HSE06 predicts that a Bi2MgSr2(100) slab (#36) (9.7 Å thick film) has a theoretical smallest direct gap of 0.713 eV.